Compound  Symmetry  System  Method  Remark  Result  expt.
ZrIrCoAl  F-43m  -  DFT-HSE06  -  density of states within about 0.2 eV of the Fermi level 0.207 states/eV per atom; spin polarisation near the Fermi level 100 %; largest spin moment on one atom 1.614 μB  -
K2MnCl4Br2  I4/mmm  +2.4% biaxial strain in the (001) plane  DFT (LDA)  -  largest spin moment on one atom 2.759 μB; energy relative to the unstrained cell 2.019 meV/atom; mean in-plane stress, positive in tension 0.521 GPa  -
rhombohedral KNbO3  R3m  +2% biaxial strain in the (11-20) plane, other dimensions held  DFT-PBEsol  -  lowest optical phonon at the zone centre (negative if imaginary) 156.3 cm⁻¹; mean electronic relative permittivity 5.163; long-wavelength refractive index (mean over directions) 2.272  unstrained KNbO3 (Amm2): electronic permittivity 4.69, refractive index 2.3
Pt2Mo-type MoNi2  Immm  -  DFT-PBEsol  without LO-TO splitting  top optical phonon 260 cm-1  -
monoclinic HgPb3Te4  C2/m  -  DFT-HSE06  -  theoretical band gap 0.26 eV  -
cubic HfIr7  Fm-3m  -  DFT-r2SCAN  -  volume 14.7 Å³/atom  -
orthorhombic N4TaY3  Cmmm  on the lattice of Sc3TaN4  DFT-PBEsol  -  electron-phonon coupling constant λ 0.368; electrons' mean free path at 300 K 13.86 nm  -
orthorhombic Al2RhRu2Ti  Cmmm  +1.2% uniaxial strain along [010]  MACE-MPA-0 (machine-learned potential)  without LO-TO splitting  top optical phonon 312 cm-1  -